When an O vacancy in amorphous InGaZnO4 of low density (4.75 g/cm³) (168-atom sample no. 6) is calculated with HSE06 (relaxed in HSE06) + transition-state theory with r²SCAN prefactors (remark: a learned potential made the glass; not checked against measurements), the activation energy for defect diffusion (charge +2, 100–400 °C) is 1.82 eV and the base-10 logarithm of the diffusivity prefactor D0 in cm²/s in the +2 charge state, 100–400 °C is 0.0.